## bare Ru(0001) slab, C atom (in C11H13Hf; bonded to H, 2 C and Hf, and to Ru of the surface; one of 2 alike) of reacted HfCp2Me2 (split into C11H13Hf (on Ru) and CH3 (on Ru)), at a coverage of 0.99/nm²
r2SCAN ΔSCF on r2SCAN+rVV10 geometries results
remark: its lab check passed, but had no case like this; other products may be lower
Fermi-referenced C 1s XPS binding energy calibrated to a single measured peak: 284.58 eV

## a-Ta2O5 with a surface OH coverage of 4.7 per nm², reaction [C4H9S]* + MoO2Cl2 → Cl* + [C4H9S]MoO2Cl at a full inhibitor layer of butanethiol (bound by BuSH + OH* → C4H9S* + H2O; 3.1 per nm²), supercell area of 1.27 nm²
HSE06-D3(BJ)//r2SCAN+rVV10 results
remark: not checked against measurements; an unconfirmed saddle; one patch of a glass that a learned potential made; the slab has a lower form
ETS relative to the separated reactants: -0.64 eV
activation barrier from the adsorbed state: 0.50 eV

## gaseous (1,5-cyclooctadiene)dimethylplatinum (PtMe2(cod)), C atom (bonded to 2 H and 2 C; one of 4 alike), isolated molecule
RPBE ΔSCF on r2SCAN+rVV10 geometries results
remark: its lab check passed, but lacked some of these elements
EB(C 1s) (E_vac = 0, calibrated to one experimental line): 290.56 eV
C 1s binding energy shift relative to C bonded to 4 H in gas-phase CH4: -0.28 eV

## diamond cubic elemental silicon (No. 227), H-C pair (H(i)–C(Si)), N↑ − N↓ equivalent to 0 μB at q = +1 and 1 μB at q = 0
DD-r2SCAN results
remark: such barriers missed their lab check, and real ones can be far lower
ΔEb for hole capture, q = 0 (classical, from potential energy curves along the configuration coordinate): 0.00 eV
Marcus activation energy for hole capture by the defect in charge state 0: 0.01 eV

## amorphous InGaZnO4, In atom (bonded to 5 O at 2.10 to 2.20 Å), defect-free, quenched sample 2
r²SCAN results
remark: such values missed their lab check, which had only other elements; a learned potential made the glass
nuclear quadrupole interaction constant C_Q(¹¹⁵In): 188 MHz
EFG tensor asymmetry: 0.68

## methylated a-SiO2 representing SiOCH, with surface densities of 2.8 nm⁻² for Si-CH3 and 1.4 nm⁻² for OH, reaction O-[C3H9Si]* + Ir(acac)3 → O-Ir(acac)2* + [C3H9Si]acac (Ir(acac)3 = tris(acetylacetonato)iridium) at a full inhibitor layer of (dimethylamino)trimethylsilane (bound by SiMe3(NMe2) + H* → SiC3H9* + C2H7N; 0.7 per nm²), 1.45 nm² periodic slab, gas held at 10 Pa
transition-state theory on ωB97M-V//r2SCAN+rVV10 results
remark: not checked against measurements; crowded by its periodic images; from a constrained structure, not a true saddle; one patch of a glass that a learned potential made; the slab may have a lower form; with estimated vibrations
common logarithm of the forward reaction rate coefficient (per second, from the adsorbed state) at 250 °C: -28.3

## clean Si(001)-(2×1) under +3.0% biaxial strain, reaction Ge (adatom) + Si (top layer) → Ge (top layer) + Si (adatom) (an adatom's exchange into the top layer), surface supercell of 2.51 nm²
transition-state theory on HSE06-D3(BJ)//r2SCAN+rVV10 results
remark: not checked against measurements; a bare dimer is flat rather than buckled in some state; on this stretched face a flat dimer may be lower
log10 of the rate coefficient in s⁻¹ for crossing the barrier from the path's starting point at 400 °C: 2.2
log10 of the rate coefficient in s⁻¹ for crossing the barrier from the path's starting point at 600 °C: 4.7
log10 of the rate coefficient in s⁻¹ for crossing the barrier from the path's starting point at 800 °C: 6.2
log10 of the rate coefficient in s⁻¹ for crossing the barrier from the path's starting point at 1000 °C: 7.3

## Cu (copper) (No. 225), unsupported (100) film with a thickness of 0.72 nm, made, slab of 4 atomic layers, ordered H adlayer (7.8 atoms/nm²) on the top surface, 300 K, transport along [001]
r²SCAN results
remark: not checked against measurements
G_ball/W: 5.85 G₀/nm
specific ballistic conductance Gb/A: 0.633 ×10¹⁵ S/m²
ratio of ballistic conductance per cross-sectional area to that of the bulk: 0.572
conductivity relative to bulk at the same constant relaxation time: 0.364
ballistic conductance ratio G/G_clean (same crystallographic direction): 0.565

## gas-phase dissociative ionization e⁻ + SiH3(iPr) → SiH3⁺ + iPr + 2 e⁻
PBE0-D3(BJ)//ωB97X-D3(BJ) results
remark: not checked against measurements
thermodynamic threshold energy at 0 K: 11.46 eV

## the gas-phase dissociative electron attachment e⁻ + Ta(NtBu)H3 → TaH3⁻ + NtBu
PBE0-D3(BJ)//ωB97X-D3(BJ) results
remark: not checked against measurements
thermodynamic threshold energy at 0 K: 5.54 eV

## loss of one I atom from adsorbed WOI to the surface, forming WO* and I*, on Si-terminated WSi2(112) in the tetragonal phase
r2SCAN+rVV10//rev-vdW-DF2 results
remark: this method puts whole depositions too far uphill
ΔE_rxn (species adsorbed separately): 0.28 eV

## one adsorbed C atom on an Co(0001) substrate
RPBE results
dTS(ad–Co), shortest, lowest-barrier hop: 1.74 angstrom
height above the topmost atom of the clean surface at the saddle point of the lowest-barrier hop: 0.96 angstrom
Bader charge at the saddle point of the lowest-barrier hop: -0.72 e
Hirshfeld spin moment (absolute value) of the diffusing adatom at the top of the lowest hopping barrier: 0.11 Bohr magnetons

## aqueous cleavage of the Ge-O bond of GeH3-OH by H2O2 (keeping its O-O bond), 3 extra explicit H2O, [etchant] = 1 M, associative pathway
r2SCAN-D4/SMD//B3LYP-D4 results
remark: this method missed its lab check; no saddle was found, so a constrained structure stands in for it
G_rel(TS2) at 25 °C (Ge–O bond rupture, isolated reactants = 0): 29.8 kJ/mol

## clean p(2×2)-reconstructed Ge(100) surface with asymmetric (buckled) dimers after uptake of 0.8 HBr/nm², removal of one surface atom as GeBr(g), cell area 1.28 nm²
RPBE//r2SCAN+rVV10 results
remark: not checked against measurements; an upper bound
removal energy of the most easily removed site found, with surface species providing any ligands: 3.66 eV

## bare cubic TaN(100), distorted, C atom (in C3H9Si; bonded to 3 H and Si; C-Si 1.92 Å) of reacted SiMe3(NHSiMe3) (split into C3H10NSi (on Ta) and C3H9Si (on Ta)), coverage 0.65 per nm²
r2SCAN ΔSCF on r2SCAN+rVV10 geometries results
remark: its lab check passed, but had no case like this; the thin slab distorts; the surface is metastable, as it has a lower form; the slab is probably too thin, so it may be 0.4 eV off; other products may be lower
Fermi-referenced C 1s XPS binding energy calibrated to a single measured peak: 284.55 eV

## fluorine at a Σ5 coincidence-site-lattice symmetric tilt boundary in fcc Rh, (210) plane and [001] tilt axis, solute in interstitial positions, 1.24 per nm² of boundary area
r²SCAN results
shortest F-Rh contact: 2.15 angstrom
Bader charge of the F solute: -0.70 e
expansion normal to the boundary relative to the clean boundary: 0.07 angstrom

## the aqueous cleavage of the Si-O bond of Si(OH)3-OAl(OH)2(H2O) (a cluster model of a silicate of Al) by water (helped by H3PO4), 3 further explicit waters, etchant at 1 mol/L, associative path
ωB97M-V/SMD//B3LYP-D4 results
remark: this method missed its lab check; includes the metal's uptake of water; the metal may hold too few waters; forms with a further bridge, which can be much lower, were left out
complexation free energy at 25 °C (reactant complex minus separated reactants): -16.5 kJ/mol
first transition-state free energy referenced to the reactants at infinite separation (silicon–oxygen bond formation, 25 °C): 44.4 kJ/mol
ΔG for forming the first intermediate, an adduct, from the separate reactants at 25 °C: 43.9 kJ/mol
ΔG of the second intermediate vs. separated reactants (adduct, 25 °C): 50.6 kJ/mol
ΔG(TS3, H transfer) vs. separated reactants at 25 °C: 54.7 kJ/mol
Int3 adduct free energy vs. free reactants (25 °C): 54.3 kJ/mol

## cleavage of hydrogen from surface-bound CH3CH2CH2CH, with CH3CH2CH2C and H both staying adsorbed, on θ-CuAl2(001) terminated by aluminum
harmonic transition-state theory on RPBE//rev-vdW-DF2 results
remark: the surface itself rearranges
log10 of the forward rate constant in s⁻¹ at 200 °C: -0.4
log10 of the forward rate constant in s⁻¹ at 300 °C: 2.1
log10 of the forward rate constant in s⁻¹ at 400 °C: 3.8
log10 kb (s⁻¹ per site, unit coverages) at 300 °C: 4.4

## clean (010)-oriented NiSi surface (Pnma convention, b shorter than a and c), C atom (bonded to H and 2 C, and to Si of the surface; one of 2 alike) of intact adsorbed NiCp2, at a coverage of 0.89/nm²
r2SCAN+rVV10 results
remark: the thin slab distorts; the surface is metastable, as it has a lower form; partly dissociated, with a bond stretched by over 18%
C–H bond length: 1.09 angstrom
length of the shortest carbon–carbon bond: 1.52 angstrom
max. C-C bond distance: 1.57 angstrom
distance from adsorbate C to the bonded surface Si atom: 1.94 angstrom
perpendicular height above the outermost heavy atom of the adsorbate-free substrate: 1.8 angstrom

## amorphous silicon oxycarbide with 9% C and no H (modelled as Si42C10O64), one Ar atom, at one cell's bottleneck, in a ring of 9 Si and 9 O atoms, centred 2.46 Å from the nearest atom of the undisturbed glass, closest contact Ar to O 2.61 Å
r2SCAN+rVV10 results
remark: not checked against measurements; the glass is a bond-switching model
activation energy for permeation, from the gas phase to the top of the easiest path through the glass: 0.52 eV
diffusion activation energy ED (maximum along the most favourable pathway through the glass, measured from the most stable site): 0.79 eV
ZPE correction to the permeation barrier: 0.02 eV

## hydroxylated α-Al2O3(0001), with 15.3 bridging OH per nm², reaction O-H* + SiMe3(NEt2) → O-SiMe3* + HNEt2 (first ligand exchange), 1.37 nm² cell
ωB97M-V//r2SCAN+rVV10 results
remark: not checked against measurements
binding energy before reaction (negative if bound): -0.88 eV
reaction energy ΔE, separated reactants → separated products: -0.58 eV
E_rxn at the most stable site found (separated products vs. separated reactants): -0.70 eV
product-complex energy relative to the separated reactants (products adsorbed, not yet desorbed): -1.10 eV
desorption energy of the gaseous product: 0.52 eV

## the reaction CH3CH* → CH2CH* + H* on δ-Ni2Si(100)
non-spin-polarized r2SCAN+rVV10//rev-vdW-DF2 results
remark: the same calculation in rev-vdW-DF2 missed its lab check; these minima needn't be the lowest
forward energy barrier measured from the nearest reactant-side minimum along the reaction path: 0.241 eV
Ea,rev from the local minimum directly following the TS: 0.466 eV

## Sn_4 cluster supported on a MoS2 monolayer, lowest-lying isomer found, unreacted with the support
rev-vdW-DF2 results
remark: the same calculation in r2SCAN+rVV10 missed its lab check; the program warned about an electronic state
per-atom atomization energy of the supported cluster, to free atoms and the bare surface: 2.54 eV

## AlB2-type VB2 (P6/mmm)
r2SCAN+rVV10//rev-vdW-DF2 results
remark: not checked against measurements
formation energy per atom: -0.79 eV per atom
experiment: formation enthalpy -48.7 kcal/mol (298 K)